Simulation summary

crystal & symmetry & method & volume [Å^3/atom] \\
\hline
Ta4 Zr1 & No. 2 & GGA-PBEsol & 18.5 \\